DFT (r2SCAN) gives Zn3Au2Ba [P6/mmm, no. 191] a D(EF) with spin-orbit interaction of 0.48 per eV per atom.